First-principles data

We ran optB86b-vdW on CdAs (Pbca) (remark: doubtful: it includes the strain energy of another functional's geometry) and found that its formation energy is -0.04 eV/atom. When HfO₈Ti₃ (C222) (+3% biaxial strain in the (010) plane) is calculated with MACE-MPA-0+D3(BJ) (machine-learned potential), the volume is 12.4 Å³/atom. When SrLaGaO₄ (strontium lanthanum gallate) (I4mm) (-1% uniaxial strain along [110]) is calculated with PBEsol, the lattice constant a is 3.825 Å, the lattice constant c is 12.54 Å, the density is 6.522 g/cm³, the mean distance to the nearest neighbour is 2.105 Å, the shortest distance from Sr to its first shell of neighbours is 2.408 Å and the longest distance from Sr to its first shell of neighbours is 2.741 Å. As measured, unstrained SrLaGaO4 (K2NiF4 type, I4/mmm) has a density of 6.388 g/cm³. We ran PBE+U on SnO₂ (tin(IV) oxide) (C222₁) and found that its calculated smallest direct gap is 2.204 eV. Measurements on SnO2 (P42/mnm) find a band gap of 3.5 eV (approximate). When GeHf₄Si₃ (P2/m) is calculated with PET-OMat-S (machine-learned potential), the shear modulus (Hill average) is 40.01 GPa and the Young's modulus (Hill average) is 107.9 GPa. When Mo₄Se₃Te₅ (P3m1) is calculated with LDA (remark: doubtful: it includes the strain energy of another functional's geometry), the formation energy is -0.37 eV/atom. When S₃Te₂Zn₅ (R3m) is calculated with PET-MAD-S 1.6 (machine-learned potential), the elastic constant C44 is 26.31 GPa. When As₂CdGeRb (P1̄) (-1.2% uniaxial strain along [100]) is calculated with PBE, the electron effective mass is 0.36 m_e. When BiNbO₆Pb₂ (P4/mmm) is calculated with PBEsol (remark: doubtful: it includes the strain energy of another functional's geometry), the formation energy is -1.46 eV/atom. We ran PBE on Sr₂RhO₄ (distrontium rhodate) (I4/mmm) and found that its magnetic moment is 0.16 μB/atom. We ran PBEsol on LiAsF₆ (lithium hexafluoroarsenate(V)) (R3̄) (+0.8% biaxial strain in the (0001) plane) (remark: doubtful: two programs disagree under PBEsol) and found that its volume is 12.4 Å³/atom. When Mo₃S₈W (Imm2) (+1.6% biaxial strain in the (010) plane) is calculated with GFN1-xTB (tight binding) (remark: doubtful: it relaxed to a cell whose proportions differ from the given one's by over 8%), the electron effective mass is 0.79 m_e. We ran PBE+U on CrO₈TlW₂ (P3̄m1) and found that its largest spin moment on one atom is 2.870 μB. We ran PBE+U on Ba2YFe3O8 (P4/mmm) and found that its formation energy is -2.57 eV/atom. When Al₃AsB₃P₅ (Pmm2) is calculated with MACE-MPA-0 (machine-learned potential), the formation energy is -0.21 eV/atom. We ran PBE on LiNbO₂ (lithium niobite) (P6₃/mmc) (+0.5% biaxial strain in the (0001) plane) and found that its energy relative to the unstrained cell is 0.636 meV/atom and its mean in-plane stress, positive in tension is 2.530 GPa.